| compound | symmetry | case | method | remark | result |
|---|---|---|---|---|---|
| clean InAs(001)-β2(2×4) | - | reaction HCl(g) → Cl* + H* (dissociative adsorption) at the two atoms of one dimer (bare As and bare As), the dimer is a top one, 2.96 nm² cell | rev-vdW-DF2//r2SCAN+rVV10 | r2SCAN+rVV10 missed its lab check on barriers | activation barrier (from the adsorbed state) 0.85 eV; transition-state energy (relative to the separated reactants) 0.59 eV; reverse barrier 0.26 eV |
| Al(C2H5)3 adsorbed on Al/Cu-terminated θ-CuAl2(101) | - | - | detailed balance with unit sticking on r2SCAN+rVV10//rev-vdW-DF2 | the same calculation in rev-vdW-DF2 missed its lab check on binding energies; some starts fell apart, so it may be short-lived | log10 of the desorption rate constant in s⁻¹ (200 °C) 3.8; log10 of the desorption rate constant in s⁻¹ (300 °C) 6.2; log10 of the desorption rate constant in s⁻¹ (400 °C) 7.9 |
| germanium vacancy (V_Ge) near the interface of SiO2 with (001)-oriented Si0.5Ge0.5 biaxially strained to match silicon | - | 4.9 Å into Si0.5Ge0.5 from interface no. 2, site having 2 Ge and 2 Si atoms as bonding partners | TASK | one site in one model; not converged with the cell's size; the same calculation in HSE06 missed its lab check | transition level above valence band of Si0.5Ge0.5 (0/-1) 0.05 eV |
| interstitial H near the Al2O3/InP(001) interface, the InP being In-terminated | - | 1.5 Å into the InP from interface 2, the lower cation-terminated (001) face of InP against Al2O3, bonded to 1 P at charge +1, bonded to 2 In at charge -1 | TASK | one site in one model; the same calculation in HSE06 missed its lab check | effective correlation energy U (charge 0) -0.59 eV |
| the aqueous cleavage of the Si-O bond of Si(OSiH3)(OH)2-OSiH3 (a cluster model of SiO2) by acid hydrolysis with H3O⁺ | - | 6 further explicit waters, etchant at 1 mol/L, an alternative to the lowest path found, associative path | ωB97M-V/C-PCM//B3LYP-D4 | this method missed its lab check; probably too high, as the hydronium must stay beside the bond | Gibbs energy barrier at 25 °C (largest rise from the reactants or any minimum reached first) 88.7 kJ/mol |
| wurtzite GaN with In on 16.7% of the cation sites | - | (0001) film at +1% biaxial strain, one quasi-random Ga40In8N48 cell, lowest unconstrained path found for polarization reversal in 48 formula units | r²SCAN | not checked against measurements | switching barrier 107.3 meV per formula unit |
| RhAl intermetallic | Pm-3m, cubic | random distribution of W on the Rh sublattice, Rh-site fraction 6%, overall site fraction 2.8/100 | r2SCAN on PBEsol geometries | - | density of states at the Fermi level 0.22 states/(eV atom) |
| pristine (001) facet of monoclinic-phase HfO2 | - | ordered monolayer of the phosphonic acid C6H6F9O3P (R-PO(OH)2 → RPO3H* + H*, R = 1H,1H,2H,2H-perfluorohexyl, H* on a surface anion), areal density 2.53 nm⁻², 2-molecule supercell | optB88-vdW on rev-vdW-DF2 geometries | not checked against measurements; the surface may rebuild to a lower form; protons moved, so the layer isn't quite the equation's product; includes a rearrangement of the surface | reaction energy per molecule (from the uncoated surface and the gas, negative if favourable) -4.58 eV |
| HF adsorbed on Co/Si-terminated CoSi2(110) | - | - | rev-vdW-DF2 | this method missed its lab check | adsorption energy (negative if bound) -0.22 eV |
| short-circuited VN(111)/wz-Zn0.67Mg0.33O(0001)/VN(111) heterostructure with each electrode terminated by its N plane | - | monodomain ordered-alloy ferroelectric (zigzag minority-cation chains) 8 cation layers thick, B1 VN constrained to its in-plane lattice, abrupt interfaces | LDA on r2SCAN+rVV10 geometries | the same calculation in r2SCAN+rVV10 missed its lab check; an electrode reconstructed; a band edge may be pinned at the Fermi level; includes any change in the interface's bonding | change in the electron barrier on polarization switching (pointing away from the electrode minus toward it) -0.37 eV |
| the reaction Sc(Me-amd)Cp2(g) + 3/2 SiH3N(CH3)2(g) → ScSi(s) + 27/4 C2H4(g) + 7/2 HCN(g) + 1/2 SiH4(g) | - | Me-amd: N,N'-dimethylacetamidinate | optB88-vdW//rev-vdW-DF2 | this method missed its lab check, putting depositions too far uphill | electronic reaction energy 10.11 eV; reaction free energy with each gas at 1 bar (200 °C) 3.38 eV; reaction free energy with each gas at 1 bar (300 °C) 2.09 eV; reaction free energy with each gas at 1 bar (400 °C) 0.83 eV |
| gaseous HfOBr2 | - | name: dibromooxohafnium | binary-encounter-Bethe (BEB) theory on G0W0 levels//ωB97X-D3(BJ) | not checked against measurements | total electron-impact ionization cross section at 100 eV 13.5 Å²; total electron-impact ionization cross section at 200 eV 10.5 Å²; total electron-impact ionization cross section at 500 eV 6.07 Å²; total electron-impact ionization cross section at 1000 eV 3.66 Å² |
| vacuum-separated Hf0.5Zr0.5O2 (011) slab containing 6 cation planes and constructed from the non-centrosymmetric orthorhombic structure (space group Pca2_1) | - | polar axis: c, ordering: alternate Hf and Zr planes, cell area: 37 Å², adsorbed per face: 3 H2O/cell, positive-to-negative face transfer: 1 H⁺/cell | one-shot HSE06 on r2SCAN+rVV10 orbitals and geometries | not checked against measurements; the bare film is only metastable | energy change from the bare film (per cell, taking up H2O, negative if favorable) -8.453 eV |
| AlN(0001) with H2O adsorbed on a quarter of the first-layer Al atoms and OH on all the others | - | surface O atom (bonded to H and Al; accepting an H bond from N, donating an H bond to O; level with the adsorbate-free surface's top heavy atom) beside reacted HNMe2 (turned into C2H8N (with H from the slab, with no bond to the surface)), surface concentration Γ = 1.00 nm⁻² | r2SCAN on r2SCAN+rVV10 geometries | the slab has an unscreened polarization field; the surface is metastable, as it has a lower form; other products may be lower | Bader charge of O (ground state) -1.48 e; Bader charge of O (with the core hole, counting its charge) -0.88 e |
| free-standing (-111) slab of monoclinic (P21/c) ZrO2 with 6 cation layers | - | 2 H2O per side, doping 2 Y_Zr and 1 V_O per 44 Å² cell, dopants in the top cation layer | one-shot HSE06 on r2SCAN+rVV10 orbitals and geometries | not checked against measurements; sensitive to the arrangement of H; the k-mesh can miss a band edge | ionisation energy (face near the dopants) 5.92 eV; ionisation energy (far face) 7.37 eV; electron affinity (face near the dopants) 0.75 eV; electron affinity (far face) 2.20 eV; computed band gap (counting any surface states) 5.2 eV |
| ruthenium oxide RuO2 | P42/mnm, tetragonal | rutile-type, tension parallel to [110] (other stress components fully relaxed) | RPBE | past the first instability in r2SCAN | true tensile stress (at 5% tensile strain) 16.0 GPa; true tensile stress (at 6.2% tensile strain) 18.5 GPa; true tensile stress (at 7.5% tensile strain) 20.5 GPa; true tensile stress (at 8.8% tensile strain) 21.2 GPa |
| zirconium nitride ZrN | Fm-3m, cubic | vacancy-assisted Rh migration, occupying the Zr lattice site, associated with a missing Zr atom | r²SCAN | - | Bader charge of Rh (in the lowest state) -0.06 e; magnetic moment of Rh (in the lowest state) 0 μB; relaxation volume (in the lowest state) -0.6 Å³; shortest Rh-N distance (in the lowest state) 2.08 Å; shortest Rh-Zr distance (in the lowest state) 2.58 Å |
| pristine GaN(10-10) | - | surface N atom (bonded to 3 Ga, and to B of the adsorbate; level with the adsorbate-free surface's top heavy atom) beside reacted B2H6 (rearranged), surface concentration Γ = 1.01 nm⁻² | r2SCAN ΔSCF on r2SCAN+rVV10 geometries | its lab check passed, but had no case like this; other products may be lower | core-level N 1s binding energy (from the vacuum level of the adsorbate-free surface, calibrated to one measured line) 402.08 eV; core-level N 1s binding-energy shift (relative to the substrate's own line) 0.29 eV; initial-state part of the N 1s shift (relative to the substrate's own line) -0.19 eV; final-state (screening) part of the N 1s shift (relative to the substrate's own line) 0.48 eV |
| TiN/o-ZrO2/TiN stack in short circuit ((001)-oriented Pca2_1 film, Ti-terminated (111) electrodes) | - | 8 cation planes thick, rock-salt TiN strained to fit the film, abrupt single-domain model, polarization counted from cubic fluorite, with 1/2 O added and 1/2 H added for each outermost cation at its top interface, polarized toward the top interface | LDA on r2SCAN+rVV10 geometries | not checked against measurements; includes any change in the interface's reconstruction | energy change from the stoichiometric interface (relative to O2 and H2 at 0 K, uncorrected) -6.63 eV per OH added |
| a-In-Ga-O (cation ratio In:Ga = 1:5) | - | O atom (bonded to 2 Ga; 2.56 Å from the defect) at an O vacancy holding one H (charge +1; as H on metal; the missing O was bonded to 3 Ga; nearest metals Ga at 1.5 Å, Ga at 1.9 Å, Ga at 3.4 Å, Ga at 3.6 Å and Ga at 3.6 Å) | LAK on r2SCAN geometries | such values missed their lab check; a learned potential made the glass; includes a lasting rearrangement of the glass | quadrupole coupling C_Q of ¹⁷O -6.94 MHz |
| aqueous-phase hydrolytic cleavage of the Si–F bond of Si(OH)3-F with H3O⁺ as the acid | - | associative pathway, 2 additional explicit waters, etchant concentration 1 mol/L | PBE0-D3(BJ)/SMD//B3LYP-D4 | this method missed its lab check; the change with temperature is unreliable; probably too high, as the hydronium must stay beside the bond | log10 of the Eyring rate per bond in s⁻¹ (80 °C, 1 mol/L of etchant) -1.5; log10 of the Eyring rate per bond in s⁻¹ (160 °C, 1 mol/L of etchant) -0.3 |
| (MeCp)Ir(CHD)/O2 thermal ALD process for Ir on Ir(211) | - | doses: 10 Pa for 2 s then 100 Pa for 10 s, with 5 s purges, chd: 1,3-cyclohexadiene | a mean-field microkinetic model on r2SCAN+rVV10//rev-vdW-DF2 (worse than guessing on published processes) | this model missed its lab check; every site acts as a step edge in the model; the precursor already loosens a ligand as it lands; the model has no sink for the precursor's carbon, so any that stays limits growth; crowding rests on a rough rule; no growth of Ir, with solid IrO2 favoured; that may be false, as this functional puts deposition too far uphill; not yet steady; a gap in growth may be false, as a full layer can jam in the model | net Ir growth per cycle (200 °C) 0.078 atoms/nm² |
| zinc oxide ZnO | - | vacancy–In complex (VO–InZn), net spin moment: 1 μB for charge +2, 0 μB for charge +1 | r²SCAN | one charge is never the lowest (negative U); the pair isn't bound at some charges; one charge would lose its carrier to a band; from an extrapolated curve; such barriers missed their lab check, and real ones can be far lower | Marcus capture barrier (electron capture at charge +2) 0.27 eV; Marcus capture barrier (hole capture at charge +1) 0.33 eV |
| titanium tantalum nitride TiTaN2 | I41/amd, tetragonal | Re substitutional on Ta (ReTa), alloy with ordered site occupancies | PBEsol on r2SCAN geometries | not checked against measurements | solution energy (against bulk Re and bulk Ta) 3.62 eV |
| bare RuAl(110) | - | ordered monolayer of the carboxylic acid C12H24O3 (R-COOH → RCOO* + ½ H2, R = 11-hydroxyundecyl), 3.19 molecules per nm², 2 per cell | r2SCAN+rVV10 on rev-vdW-DF2 geometries | this kind of calculation missed its lab check; r2SCAN+rVV10's magnetism here may be an artefact; such changes were mostly too negative | change in work function on coating -1.12 eV |
| combined attack of HF and H3O⁺ on a NbO(OH)2-ONbO(OH)2 cluster representing Nb2O5 with Nb–O bond rupture in aqueous medium | - | 3 extra explicit H2O, [etchant] = 1 M (pre-associated), not the lowest path found, metal first coordinates the incoming group | PBE0-D3(BJ)/SMD//B3LYP-D4 | this method missed its lab check; rough, as a constrained structure stands in for a saddle; a structure keeps a stray imaginary mode; the metal has fewer neighbors than in many solids, so may react far more easily than its film; the metal may hold too few waters; ωB97M-V's barriers on metals are below measured ones; forms with a further bridge, which can be much lower, were left out | Gibbs energy barrier at 25 °C (largest rise from the reactants or any minimum reached first) 36.0 kJ/mol |
| amorphous indium gallium zinc oxide with an atomic ratio of In:Ga:Zn = 1:4:1 | - | In atom (with a share of the trapped electrons; neighbours O at 2.13, 2.19 and 2.21 Å; nearest metal Ga at 2.80 Å; 4.32 Å from the defect) at interstitial H (charge -1; as a hydroxyl; nearest metals Ga at 2.3 Å, Zn at 2.6 Å, Ga at 2.6 Å, In at 2.8 Å and Zn at 2.9 Å) | HSE06 ΔSCF on r2SCAN geometries | not checked against measurements; a learned potential made the glass; metals trap two of the electrons, and in HSE06 such forms are almost never as stable as charge +1; includes a lasting rearrangement of the glass; without the cell's charged background, about 0.2 eV higher per unit of positive charge | core-level In 3d binding-energy shift (relative to its element's mean in the defect-free film) -0.65 eV |
| bixbyite In2O3 | Ia-3 | Si on O's site, charge +4, Si relaxed off the site, like an interstitial beside a vacancy, no free-carrier scattering, 1e20 defects/cm³ | HSE06 (partly with r2SCAN force constants) + T-matrix and Boltzmann transport | the same calculation in r2SCAN missed its lab check on dopants that give free carriers; the defect's scattering is probably a little low | lattice thermal conductivity at 200 K 8.58 W/(m K); lattice thermal conductivity at 400 K 5.36 W/(m K); lattice thermal conductivity at 600 K 4.18 W/(m K) |
| c-BN | - | vacancy–C complex (VB–CN), charge -1, spin 1/2, about Cs symmetry, nucleus: B with 4 N at 1.52 to 1.59 Å, 1.52 Å from the atom with the most spin, mean of 2 alike, the lower in isotropic coupling's size of 2 such | HSE06 | in a test radical the isotropic part was over 25% off the all-electron value | isotropic ¹¹B hyperfine coupling a -11.1 MHz; axial ¹¹B hyperfine coupling b (A∥ = a + 2b) 2.54 MHz |
| aqueous cleavage of the Si-As bond of SiH2(OH)-AsH2 (a cluster model of arsenic-doped silicon) by water (helped by NH3) | - | associative pathway, 3 additional explicit waters, etchant concentration 1 mol/L | r2SCAN-D4/SMD//B3LYP-D4 | this method missed its lab check | Gibbs energy of the reactant complex relative to the separated reactants (25 °C) 5.6 kJ/mol; Gibbs energy of the first transition state relative to the separated reactants (Si-O forms and H transfer, 25 °C) 43.8 kJ/mol; Gibbs energy of the first intermediate relative to the separated reactants (adduct, 25 °C) 28.3 kJ/mol; Gibbs energy of the second transition state relative to the separated reactants (Si-As breaks, 25 °C) 31.9 kJ/mol; Gibbs energy of the second intermediate relative to the separated reactants (with the bond broken and a new group on the center, 25 °C) -2.0 kJ/mol; Gibbs energy of the third transition state relative to the separated reactants (H transfer, 25 °C) 1.1 kJ/mol |
| Pd diffusion along the (10-11)[1-210] symmetric tilt grain boundary in hcp Ru | - | - | RPBE | the same calculation in r2SCAN missed its lab check | activation energy including any defect formation (along [1-210]) 3.46 eV; activation energy including any defect formation (along [10-1-2]) 4.04 eV; activation energy in the easiest direction minus the bulk's -1.16 eV; activation energy in the easiest direction minus the bulk's, plus the segregation energy -1.30 eV |
| amorphous La2Si2O7 | - | one He atom, at one cell's lowest site, centred 2.55 Å from the nearest atom of the undisturbed glass, closest contact He to O 2.59 Å | PBE0-D3(BJ) on r2SCAN+rVV10 geometries | not checked against measurements; a learned potential made the glass | solution energy (from the free gas, negative if bound) 0.05 eV |